We ran hybrid DFT (HSE06) on monoclinic Li4Rb2Br5Cl (C2, monoclinic) and found that its crystallographic density Dx is 3.229 g/cm^3, its mean nearest-neighbour distance is 2.693 Å, its lattice parameter a is 7.092 Å, its b lattice parameter is 13.34 Å, its c-axis length is 7.092 Å and its conventional unit cell angle β is 103.7 °.

We ran hybrid DFT (HSE06) on a (1 1 0) slab of tetragonal SnZn2Mg3 (P4/mmm, tetragonal) (slab thickness = 4.7 Å) (remark: doubtful) and found that its density of states within about 0.2 eV of the Fermi energy is 0.248 states/eV per atom.